* CrVB₄ in P6/mmm, No. 191, (101̄2)-oriented surface: RPBE adsorption energy of H by RPBE -0.30 eV, adsorption energy of S by RPBE -1.68 eV, adsorption energy of H less that of S by RPBE 1.38 eV
* Ag2HgGeTe2Se2 in C2, (100) surface: RPBE (remark: relaxed again to a volume 12% larger than its try's) adsorption energy of H by RPBE 0.69 eV